When the aqueous cleavage of the Si-O bond of Si(CH3)(OH)2-OSiH3 (a cluster model of a low-k organosilicate) by F⁻ (3 further explicit waters, etchant at 1 mol/L, associative path) is calculated with ωB97M-V/C-PCM//B3LYP-D4 (remark: this method missed its lab check; the change with temperature is unreliable), the base-10 logarithm of the per-bond Eyring rate in s⁻¹ at 80 °C and an etchant concentration of 1 mol L⁻¹ is 2.2.
When the aqueous oxidation of the Si-Si bond of Si(OH)F-Si on an edge of a ten-atom cage cut from silicon and capped with H, as on a (100) face (a cluster model of silicon) by peracetic acid (multistep oxidation in 1 M etchant with 3 extra explicit solvent waters) is calculated with LC-ωPBE-D3(BJ)/SMD//B3LYP-D4 (remark: this method missed its lab check; the change with temperature is unreliable), the base-10 logarithm of the per-bond Eyring rate in s⁻¹ at 80 °C and an etchant concentration of 1 mol L⁻¹ is -1.4.